First-principles data

amorphous indium-zinc oxide (1:3 In:Zn), O atom (bonded to 2 In and 2 Zn; 2.97 Å from the defect) at an O vacancy holding one H (charge -1; as H on metal; the missing O was bonded to 1 In and 3 Zn; nearest metals In at 1.5 Å, Zn at 1.8 Å, Zn at 1.9 Å, Zn at 2.2 Å and In at 3.3 Å)
functional: LAK on r2SCAN geometries
remark: such values missed their lab check; a learned potential made the glass; it may ionize in a larger cell; metals trap two of the electrons, and in HSE06 such forms are almost never as stable as charge +1
electric quadrupole coupling constant C_Q of the O-17 nucleus: 2.31 MHz

amorphous gallium-zinc oxide (2:1 Ga:Zn), O atom (bonded to 3 Ga at 1.86 to 1.96 Å), quenched, defect-free, sample ID 4
functional: r²SCAN
remark: such values missed their lab check; a learned potential made the glass
electric quadrupole coupling constant C_Q of the O-17 nucleus: 5.16 MHz
quadrupole asymmetry parameter η: 0.19

amorphous indium gallium zinc oxide with an atomic ratio of In:Ga:Zn = 1:4:1, O atom (bonded to 1 In, 2 Ga and 1 Zn at 1.86 to 2.31 Å), quenched, defect-free, sample ID 4
functional: r²SCAN
remark: such values missed their lab check; a learned potential made the glass
electric quadrupole coupling constant C_Q of the O-17 nucleus: -3.45 MHz
quadrupole asymmetry parameter η: 0.33

amorphous Ga-Zn oxide (Ga:Zn = 1:1), O atom (bonded to 1 Ga and 2 Zn at 1.86 to 1.93 Å), defect-free, quenched sample 4
functional: r²SCAN
remark: such values missed their lab check; a learned potential made the glass
electric quadrupole coupling constant C_Q of the O-17 nucleus: 4.80 MHz
quadrupole asymmetry parameter η: 0.73

amorphous In-Zn oxide (In:Zn = 1:5), O atom (bonded to 1 In and 3 Zn; 3.84 Å from the defect) at an O vacancy (charge +2; the missing O was bonded to 2 In and 2 Zn; nearest metals Zn at 2.0 Å, In at 2.4 Å, Zn at 2.6 Å, In at 2.9 Å and Zn at 3.3 Å)
functional: r²SCAN
remark: such values missed their lab check; a learned potential made the glass
electric quadrupole coupling constant C_Q of the O-17 nucleus: 2.53 MHz
quadrupole asymmetry parameter η: 0.27

amorphous In-Zn oxide (In:Zn = 1:2), O atom (bonded to 2 In and 1 Zn; 3.77 Å from the defect) at an O vacancy with two H 4.3 Å away (charge 0; as two H on metals; the missing O was bonded to 4 In; the metals nearest to the vacant site are In at 2.2 Å, In at 2.7 Å, In at 2.7 Å, In at 2.9 Å and Zn at 3.0 Å)
functional: r²SCAN
remark: such values missed their lab check; a learned potential made the glass; includes a lasting rearrangement of the glass
electric quadrupole coupling constant C_Q of the O-17 nucleus: 4.01 MHz
quadrupole asymmetry parameter η: 0.08

amorphous indium gallium zinc oxide with an atomic ratio of In:Ga:Zn = 3:2:1, O atom (bonded to 1 In and 2 Ga at 1.86 to 2.23 Å), quenched, defect-free, sample ID 4
functional: HSE06 on r2SCAN geometries
remark: such values missed their lab check; a learned potential made the glass; the sign means little, as η is near 1
electric quadrupole coupling constant C_Q of the O-17 nucleus: -4.13 MHz

amorphous indium-gallium oxide (1:5 In:Ga), O atom (bonded to 1 In and 2 Ga; 2.76 Å from the defect) at an O vacancy (charge 0; the missing O was bonded to 3 Ga; nearest metals Ga at 1.4 Å, Ga at 1.7 Å, Ga at 2.8 Å, Ga at 3.1 Å and Ga at 3.3 Å)
functional: HSE06 on r2SCAN geometries
remark: such values missed their lab check; a learned potential made the glass; includes a lasting rearrangement of the glass
electric quadrupole coupling constant C_Q of the O-17 nucleus: 6.35 MHz

amorphous indium-zinc oxide (2:1 In:Zn), O atom (neighbours In at 2.11 Å (which has 5 O), In at 2.15 Å (6 O), In at 2.26 Å (6 O); 2.81 Å from the defect) at an O vacancy with one H 2.5 Å away (charge -1; as H on metal; the missing O was bonded to 4 In; the metals nearest to the vacant site are In at 1.6 Å, In at 1.9 Å, In at 2.4 Å, In at 2.6 Å and Zn at 3.6 Å)
functional: HSE06 on r2SCAN geometries
remark: such values missed their lab check; a learned potential made the glass; it may ionize in a larger cell; metals trap two of the electrons, and in HSE06 such forms are almost never as stable as charge +1
electric quadrupole coupling constant C_Q of the O-17 nucleus: 3.28 MHz
quadrupole asymmetry parameter η: 0.25

Ga$_2$O$_3$ in the amorphous state, O atom (bonded to 3 Ga at 1.85 to 1.95 Å) (the highest in coupling of 4 such), quenched, defect-free, sample ID 7
functional: HSE06 on r2SCAN geometries
remark: such values missed their lab check; a learned potential made the glass
electric quadrupole coupling constant C_Q of the O-17 nucleus: 6.03 MHz

amorphous In-Ga oxide (In:Ga = 1:2), O atom (bonded to 1 In and 2 Ga; 2.87 Å from the defect) at an O vacancy with one H 3.6 Å away (charge -1; as H on metal; the missing O was bonded to 1 In and 2 Ga; the metals nearest to the vacant site are In at 1.5 Å, Ga at 1.7 Å, In at 2.5 Å, Ga at 3.0 Å and Ga at 3.3 Å)
functional: HSE06 on r2SCAN geometries
remark: such values missed their lab check; a learned potential made the glass; metals trap two of the electrons, and in HSE06 such forms are almost never as stable as charge +1
electric quadrupole coupling constant C_Q of the O-17 nucleus: 5.36 MHz

amorphous indium gallium zinc oxide with an atomic ratio of In:Ga:Zn = 4:1:1, O atom (bonded to 3 In; 3.81 Å from the defect) at interstitial H (charge -1; as H on metal; nearest metals In at 1.8 Å, In at 2.1 Å, Zn at 3.0 Å, In at 3.1 Å and In at 3.4 Å)
functional: LAK on r2SCAN geometries
remark: such values missed their lab check; a learned potential made the glass; usually not the lowest form at this charge
electric quadrupole coupling constant C_Q of the O-17 nucleus: 3.15 MHz

amorphous indium gallium zinc oxide with an atomic ratio of In:Ga:Zn = 1:3:2, O atom (bonded to 2 Ga and 2 Zn; 3.24 Å from the defect) at an O vacancy (charge +2; the missing O was bonded to 1 In, 1 Ga and 2 Zn; nearest metals Ga at 1.9 Å, Zn at 2.3 Å, Zn at 2.3 Å, In at 2.8 Å and Zn at 3.4 Å)
functional: HSE06 on r2SCAN geometries
remark: such values missed their lab check; a learned potential made the glass
electric quadrupole coupling constant C_Q of the O-17 nucleus: 2.90 MHz

amorphous In-Ga-Zn oxide (In:Ga:Zn = 2:1:1), O atom (bonded to 2 In, 1 Ga and 1 Zn; 3.18 Å from the defect) at an O vacancy holding one H (charge -1; as H on metal; the missing O was bonded to 1 Ga and 2 Zn; nearest metals Zn at 1.6 Å, Ga at 1.6 Å, Zn at 2.6 Å, Zn at 2.7 Å and Zn at 3.4 Å)
functional: r²SCAN
remark: such values missed their lab check; a learned potential made the glass; it may ionize in a larger cell; metals trap two of the electrons, and in HSE06 such forms are almost never as stable as charge +1
electric quadrupole coupling constant C_Q of the O-17 nucleus: 2.63 MHz
quadrupole asymmetry parameter η: 0.42

amorphous gallium-zinc oxide (5:1 Ga:Zn), O atom (bonded to 3 Ga; 2.80 Å from the defect) at interstitial H (charge -1; as H on metal; nearest metals Ga at 1.6 Å, Zn at 1.9 Å, Ga at 3.0 Å, Ga at 3.2 Å and Ga at 3.2 Å)
functional: r²SCAN
remark: such values missed their lab check; a learned potential made the glass; usually not the lowest form at this charge
electric quadrupole coupling constant C_Q of the O-17 nucleus: 5.54 MHz
quadrupole asymmetry parameter η: 0.38

amorphous indium-zinc oxide (1:1 In:Zn), O atom (bonded to 3 In and 1 Zn at 1.98 to 2.27 Å), quenched, defect-free, sample ID 7
functional: r²SCAN
remark: such values missed their lab check; a learned potential made the glass
electric quadrupole coupling constant C_Q of the O-17 nucleus: -2.52 MHz
quadrupole asymmetry parameter η: 0.85

amorphous indium-gallium oxide (3:1 In:Ga), O atom (bonded to 4 In; 3.54 Å from the defect) at interstitial H (charge -1; as a hydroxyl; nearest metals In at 2.6 Å, In at 2.6 Å, In at 2.9 Å, In at 3.2 Å and In at 3.5 Å)
functional: r²SCAN
remark: such values missed their lab check; a learned potential made the glass; metals trap two of the electrons, and in HSE06 such forms are almost never as stable as charge +1
electric quadrupole coupling constant C_Q of the O-17 nucleus: -1.63 MHz
quadrupole asymmetry parameter η: 0.43

In$_2$O$_3$ in the amorphous state, O atom (bonded to 4 In at 2.13 to 2.28 Å) (the lower in coupling of 2 such), quenched, defect-free, sample ID 7
functional: HSE06 on r2SCAN geometries
remark: such values missed their lab check; a learned potential made the glass
electric quadrupole coupling constant C_Q of the O-17 nucleus: -2.40 MHz

amorphous In-Ga-Zn oxide (In:Ga:Zn = 3:1:1), O atom (bonded to 1 In, 1 Ga and 1 Zn; 3.61 Å from the defect) at an O vacancy holding two H (charge 0; as two H on metals; the missing O was bonded to 2 In and 1 Ga; nearest metals In at 1.8 Å, Ga at 2.0 Å, In at 2.9 Å, Zn at 3.1 Å and In at 3.3 Å)
functional: r²SCAN
remark: such values missed their lab check; a learned potential made the glass; includes a lasting rearrangement of the glass
electric quadrupole coupling constant C_Q of the O-17 nucleus: 5.26 MHz
quadrupole asymmetry parameter η: 0.82

amorphous indium gallium zinc oxide with an atomic ratio of In:Ga:Zn = 5:1:6, O atom (bonded to 1 In and 2 Ga at 1.85 to 2.14 Å), quenched, defect-free, sample ID 5
functional: HSE06 on r2SCAN geometries
remark: such values missed their lab check; a learned potential made the glass
electric quadrupole coupling constant C_Q of the O-17 nucleus: 4.57 MHz

amorphous In-Ga-Zn oxide (In:Ga:Zn = 2:1:2), O atom (bonded to 1 In and 2 Ga at 1.86 to 2.12 Å), defect-free, quenched sample 6
functional: r²SCAN
remark: such values missed their lab check; a learned potential made the glass
electric quadrupole coupling constant C_Q of the O-17 nucleus: 4.30 MHz
quadrupole asymmetry parameter η: 0.64

amorphous indium gallium zinc oxide with an atomic ratio of In:Ga:Zn = 4:2:3, O atom (bonded to 1 In, 1 Ga and 1 Zn; 3.11 Å from the defect) at an O vacancy holding one H (charge -1; as H on metal; the missing O was bonded to 1 In, 1 Ga and 1 Zn; nearest metals Ga at 1.8 Å, Zn at 2.5 Å, In at 2.6 Å, Zn at 3.0 Å and In at 3.5 Å)
functional: LAK on r2SCAN geometries
remark: such values missed their lab check; a learned potential made the glass; it may ionize in a larger cell; metals trap two of the electrons, and in HSE06 such forms are almost never as stable as charge +1
electric quadrupole coupling constant C_Q of the O-17 nucleus: 4.07 MHz

InGaZnO$_4$ in the amorphous state, O atom (bonded to 1 In and 3 Zn; 2.79 Å from the defect) at an O vacancy holding two H (charge 0; as one H on metal and a hydroxyl; the missing O was bonded to 3 In; nearest metals In at 2.0 Å, In at 2.2 Å, In at 2.3 Å, Zn at 3.0 Å and In at 3.2 Å)
functional: HSE06 on r2SCAN geometries
remark: such values missed their lab check; a learned potential made the glass; includes a lasting rearrangement of the glass
electric quadrupole coupling constant C_Q of the O-17 nucleus: -0.92 MHz

amorphous Ga-Zn oxide (Ga:Zn = 1:2), O atom (of a hydroxyl; neighbours Zn at 2.01 Å (which has 4 O), Zn at 2.04 Å (4 O), Zn at 2.05 Å (4 O); H at 0.969 Å; 0.97 Å from the defect) at interstitial H (charge +1; as a hydroxyl; nearest metals Zn at 2.4 Å, Zn at 2.5 Å, Zn at 2.6 Å, Zn at 3.2 Å and Zn at 3.2 Å)
functional: LAK on r2SCAN geometries
remark: such values missed their lab check; a learned potential made the glass
electric quadrupole coupling constant C_Q of the O-17 nucleus: -6.58 MHz
quadrupole asymmetry parameter η: 0.45

amorphous indium-gallium oxide (1:1 In:Ga), O atom (bonded to 1 In and 2 Ga; 3.05 Å from the defect) at interstitial H (charge +1; as a hydroxyl; nearest metals Ga at 2.5 Å, In at 2.6 Å, Ga at 2.6 Å, Ga at 2.7 Å and In at 2.8 Å)
functional: HSE06 on r2SCAN geometries
remark: such values missed their lab check; a learned potential made the glass; includes a lasting rearrangement of the glass
electric quadrupole coupling constant C_Q of the O-17 nucleus: 5.97 MHz

amorphous indium-zinc oxide (5:1 In:Zn), O atom (bonded to 3 In and 1 Zn; 2.81 Å from the defect) (the lower in coupling of 2 such) at an O vacancy with one H 4.1 Å away (charge +1; as H on metal; the missing O was bonded to 4 In; the metals nearest to the vacant site are In at 2.2 Å, In at 2.3 Å, In at 2.5 Å, In at 2.7 Å and Zn at 2.9 Å)
functional: r²SCAN
remark: such values missed their lab check; a learned potential made the glass; the sign means little, as η is near 1
electric quadrupole coupling constant C_Q of the O-17 nucleus: -2.34 MHz
quadrupole asymmetry parameter η: 0.98

amorphous indium gallium zinc oxide with an atomic ratio of In:Ga:Zn = 1:1:2, O atom (bonded to 1 In and 2 Ga; 2.58 Å from the defect) at an O vacancy (charge 0; the missing O was bonded to 1 In, 1 Ga and 2 Zn; nearest metals Ga at 1.6 Å, In at 1.6 Å, Zn at 2.7 Å, Zn at 2.9 Å and Ga at 3.1 Å)
functional: LAK on r2SCAN geometries
remark: such values missed their lab check; a learned potential made the glass
electric quadrupole coupling constant C_Q of the O-17 nucleus: 5.70 MHz

amorphous indium gallium zinc oxide with an atomic ratio of In:Ga:Zn = 2:3:1, O atom (bonded to 1 In and 3 Ga; to 1 In and 2 Ga without the defect; 2.55 Å from the defect) at an O vacancy with one H 5.5 Å away (charge +1; as H on metal; the missing O was bonded to 1 In and 2 Ga; the metals nearest to the vacant site are Ga at 1.8 Å, Ga at 2.1 Å, In at 2.3 Å, Ga at 2.8 Å and Ga at 3.3 Å)
functional: r²SCAN
remark: such values missed their lab check; a learned potential made the glass
electric quadrupole coupling constant C_Q of the O-17 nucleus: -2.26 MHz
quadrupole asymmetry parameter η: 0.75

amorphous indium-gallium oxide (2:1 In:Ga), O atom (bonded to 1 In and 2 Ga; 2.85 Å from the defect) at an O vacancy (charge +2; the missing O was bonded to 1 In and 2 Ga; nearest metals Ga at 2.6 Å, In at 2.7 Å, In at 2.9 Å, Ga at 2.9 Å and Ga at 3.5 Å)
functional: HSE06 on r2SCAN geometries
remark: such values missed their lab check; a learned potential made the glass; includes a lasting rearrangement of the glass
electric quadrupole coupling constant C_Q of the O-17 nucleus: 6.08 MHz

amorphous indium gallium zinc oxide with an atomic ratio of In:Ga:Zn = 5:1:3, O atom (bonded to 2 In and 2 Zn at 1.99 to 2.31 Å), quenched, defect-free, sample ID 6
functional: r²SCAN
remark: such values missed their lab check; a learned potential made the glass; the sign means little, as η is near 1
electric quadrupole coupling constant C_Q of the O-17 nucleus: 2.63 MHz
quadrupole asymmetry parameter η: 0.99

amorphous indium gallium zinc oxide with an atomic ratio of In:Ga:Zn = 1:2:1, O atom (bonded to 3 In and 1 Ga at 1.86 to 2.29 Å), quenched, defect-free, sample ID 8
functional: HSE06 on r2SCAN geometries
remark: such values missed their lab check; a learned potential made the glass
electric quadrupole coupling constant C_Q of the O-17 nucleus: 1.77 MHz

amorphous indium gallium zinc oxide with an atomic ratio of In:Ga:Zn = 1:3:6, O atom (bonded to 1 In and 3 Zn; 2.98 Å from the defect) at an O vacancy with one H 2.3 Å away (charge -1; as H on metal; the missing O was bonded to 1 Ga and 3 Zn; the metals nearest to the vacant site are Ga at 1.5 Å, Zn at 1.7 Å, Zn at 1.7 Å, Zn at 2.6 Å and In at 3.4 Å)
functional: HSE06 on r2SCAN geometries
remark: such values missed their lab check; a learned potential made the glass; metals trap two of the electrons, and in HSE06 such forms are almost never as stable as charge +1
electric quadrupole coupling constant C_Q of the O-17 nucleus: 1.24 MHz